{"compound": "Nb3V4Sn2", "space_group": "P-3m1, No. 164", "method": "HISS", "remark": "doubtful: a missing or small moment may come from starting with too little spin, or none", "electronic density of states near the Fermi level (within about 0.4 eV) [states/eV per atom]": 0.687}
{"compound": "FeAl3Si2", "space_group": "I4cm, No. 108", "system": "neutral vacant Al site (Va_Al) (9-fold site), 24 atoms/cell", "method": "r2SCAN meta-GGA", "electronic density of states near the Fermi level (within about 0.4 eV) [states/eV per atom]": 0.302}
{"compound": "Ba2TaRuO6", "space_group": "Cmmm", "system": "F substituting for O (next to 2 Ru), 1 in 18", "method": "HSEsol", "electronic density of states near the Fermi level (within about 0.4 eV) [states/eV per atom]": 0.006, "total spin magnetic moment of the cell [μB]": 2, "maximum local spin moment [μB]": 0.927}
{"compound": "Ti6Pt7Al16", "space_group": "Fm-3m, No. 225", "system": "Ni on the Pt site (Ni_Pt) (site 1 of 2), substitution level 1/7", "method": "MS-PBEl", "electronic density of states near the Fermi level (within about 0.4 eV) [states/eV per atom]": 0.334}
{"compound": "BaO2F", "space_group": "R3m, No. 160", "system": "neutral vacant O site (Va_O) (5-fold site), 32 atoms/cell", "method": "r2SCAN meta-GGA", "electronic density of states near the Fermi level (within about 0.4 eV) [states/eV per atom]": 0.895}
{"compound": "Co2Pd3Ni3", "space_group": "Cm, No. 8", "method": "HSE06 hybrid DFT", "electronic density of states near the Fermi level (within about 0.4 eV) [states/eV per atom]": 0.310, "spin polarisation of the electronic states near the Fermi level [%]": -29.21, "maximum local spin moment [μB]": 2.173}
{"compound": "ZrAuGa", "space_group": "P3m1, No. 156", "method": "HSE06 hybrid DFT", "electronic density of states near the Fermi level (within about 0.4 eV) [states/eV per atom]": 0.227}
{"compound": "Rh2ZnPdBi8", "space_group": "I4/mmm, No. 139", "method": "DFT-LDA", "remark": "doubtful", "electronic density of states near the Fermi level (within about 0.4 eV) [states/eV per atom]": 0.379}
{"compound": "Mg2Ga", "space_group": "P31m, No. 157", "system": "neutral vacant Mg site (Va_Mg) (13-fold site), 54 atoms/cell", "method": "r2SCAN meta-GGA", "electronic density of states near the Fermi level (within about 0.4 eV) [states/eV per atom]": 0.331}
{"compound": "Y2Ga3Al3", "space_group": "R-3m", "system": "neutral Al-on-Ga antisite, 32-atom cell", "method": "HSE06 hybrid DFT", "electronic density of states near the Fermi level (within about 0.4 eV) [states/eV per atom]": 0.292}
{"compound": "B8 AlP", "system": "Ir on the Al site (Ir_Al), doped with 4.17% iridium", "method": "GGA-PBEsol", "electronic density of states near the Fermi level (within about 0.4 eV) [states/eV per atom]": 0.176}
{"compound": "HfTi3Al2", "space_group": "P-3m1, No. 164", "method": "GGA-PBEsol", "electronic density of states near the Fermi level (within about 0.4 eV) [states/eV per atom]": 0.999}